Simulation summary

rev-vdW-DF2 predicts that Sn_6/1T-HfS2 (monolayer) (lowest-lying isomer found, unreacted with the support) (remark: the same calculation in r2SCAN+rVV10 missed its lab check; the program warned about an electronic state) has a binding energy per atom against free atoms (positive if bound) of 2.78 eV.

harmonic transition-state theory on rev-vdW-DF2 gives the elementary step Ir(cyclo[C(CHCH3)CHCHCHCH])(CHD)* → Ir(CHD)* + cyclo[C(CHCH3)CHCHCHCH]* over Ir(211) (chd: 1,3-cyclohexadiene) (remark: this method missed its lab check on barriers; an adsorbate's ring lies on the surface, and has nearly left its metal; an earlier saddle may be higher; no saddle, and the path may rise further) a log10 of the forward rate constant in s⁻¹ (200 °C) of 11.6, a log10 of the forward rate constant in s⁻¹ (300 °C) of 11.8 and a log10 of the forward rate constant in s⁻¹ (400 °C) of 11.9.

LAK with a full core hole on r2SCAN geometries gives the O atom (of those within 4 Å) whose 1s level changes most at an O vacancy (charge +2) in amorphous Ga2O3 (remark: such values missed their lab check; a learned potential made the glass; some sites aren't minima in HSE06; some sites include a lasting rearrangement of the glass) a shift of the centroid of the O K-edge absorption (relative to the same atom without the defect, mean over 39 sites) of -0.19 eV, a shift of the centroid of the O K-edge absorption (relative to the same atom without the defect, lowest of 39 sites) of -1.10 eV, a shift of the centroid of the O K-edge absorption (relative to the same atom without the defect, highest of 39 sites) of 0.56 eV, a scatter (1σ) of the shift of the centroid of the O K-edge absorption (over 39 sites) of 0.31 eV, a shift of the centroid of the O K-edge absorption (relative to the same atom without the defect, mean over the 34 sites where it's bonded to 3 Ga) of -0.15 eV and a shift of the centroid of the O K-edge absorption (relative to the same atom without the defect, mean over the 3 sites where it's bonded to 4 Ga) of -0.59 eV.

HSE06 predicts that Os on the Al site in sapphire (Al2O3) (charge 0, spin 1/2, about C3 symmetry, nucleus: Al with 6 O at 1.85 to 1.99 Å, 3.55 Å from the atom with the most spin, mean of 3 alike) has a quadrupole coupling eQVzz/h of ²⁷Al of -3.61 MHz, a field-gradient asymmetry η of 0.63, a net spin on the atom (in its Voronoi cell) of 0.001 electrons and a net p spin on the atom (in its PAW sphere) of 0.001 electrons.

PBE0-D3(BJ) on r2SCAN+rVV10 geometries predicts that the reaction B-C + CH3OH → B-OCH3 + H-C of one molecule with one B-C bond in SiBCN (amorphous, 8 at% H, model formula Si28B24N54C8H10) (at one B–C bond (1.64 Å) chosen for its low-lying transition state, where the attacked B has 1 N and 2 C neighbors and the leaving C has 2 B and 2 Si, at 91°, 117° and 121° to the bond) (remark: the glass is a bond-switching model; this glass's gap and easiest reactions may be those of defects; the molecule splits at another bond first) has a calculated gap of the cell at Γ (in the product) of 3.74 eV.

r2SCAN+rVV10 on rev-vdW-DF2 geometries gives an ordered monolayer of the phosphonic acid C11H26NO3P (R-PO(OH)2 → RPO3H* + ½ H2, R = 11-aminoundecyl) on bare Ta(110) (4.35 molecules per nm², 1 per cell) (remark: not checked against measurements) a reaction energy per molecule (from the uncoated surface and the gas, negative if favourable) of -4.20 eV and a work function of the uncoated surface of 5.01 eV.

harmonic transition-state theory on optB88-vdW//rev-vdW-DF2 gives the reaction SiH3N(C(CH3)(NCH3))(CH3)* → Me-amd* + SiH3* on Ni/Si-terminated NiSi(010) (axes b < a < c) (Me-amd: N,N'-dimethylacetamidinate) (remark: the same calculation in rev-vdW-DF2 missed its lab check on barriers; a pose with a barely broken bond is lower; it probably has a faster way to split) a log10 of the backward rate constant in s⁻¹ (300 °C, per site at unit coverages) of 0.5.

r2SCAN+rVV10 predicts that the band of the Ga-F stretch of F bonded to Ga and W (mixed with the Zn-O stretch of OH bonded to two Zn; one mode per cell) at the reacting site before the step O-H* + O-WF5* → (O)2WF4* + HF (earlier: WF6 binds at O-H and loses F as HF) on a-InGaZnO4 (6.9 OH/nm²) (slab model with a cell area of 1.2 nm²) (remark: not checked against measurements; one small patch, and a learned potential made the glass; less sure, as it couples to atoms that were held) has an infrared intensity (per cell, field normal to the surface) of 5.3 km/mol.

binary-encounter-Bethe (BEB) theory on G0W0 levels//ωB97X-D3(BJ) gives gaseous CHFClI (name: chlorofluoroiodomethane) (remark: not checked against measurements) a total electron-impact ionization cross section at 12 eV of 0.642 Å², a total electron-impact ionization cross section at 15 eV of 2.23 Å², a total electron-impact ionization cross section at 20 eV of 4.77 Å², a total electron-impact ionization cross section at 30 eV of 8.31 Å², a total electron-impact ionization cross section at 50 eV of 11.1 Å² and a total electron-impact ionization cross section at 70 eV of 11.5 Å².

optB88-vdW//rev-vdW-DF2 gives the elementary step CO* → C* + O* on a CoSi(100) slab exposing both Co and Si and precovered with 3.4 CO/nm² (periodic surface cell of 1.17 square nanometres) (remark: not checked against measurements; the surface itself rearranges) a reaction energy (each species adsorbed separately) of 1.34 eV.

r2SCAN predicts that an O atom (bonded to 4 In; 3.02 Å from the defect) at interstitial H (charge -1; as H on metal; nearest metals Zn at 1.6 Å, Zn at 1.7 Å, In at 2.9 Å, In at 3.3 Å and Zn at 3.6 Å) in non-crystalline In-Zn oxide of metal composition In:Zn = 2:1 (remark: not checked against measurements; a learned potential made the glass; usually not the lowest form at this charge; includes a lasting rearrangement of the glass; without the cell's charged background, about 0.2 eV higher per unit of positive charge; with the core hole its sign may differ) has an initial-state O 1s binding-energy shift (relative to its element's mean in the defect-free film) of -0.15 eV and an initial-state O 1s binding-energy shift (relative to the same atom without the defect) of 0.10 eV.

DD-PBE0 on HSE06 geometries gives the complex formed by La on the Zr site and Ga on the Zr site in monoclinic ZrO2 in P21/c, #14 (charge -1, spin 1/2, about C1 symmetry, nucleus: Ga with 5 O at 1.91 to 2.05 Å, part of the defect, 2.89 Å from the atom with the most spin) (remark: this charge is never the stable one) a quadrupole coupling eQVzz/h of ⁶⁹Ga of -11.7 MHz and a net spin on the atom (in its Voronoi cell) of -0.004 electrons.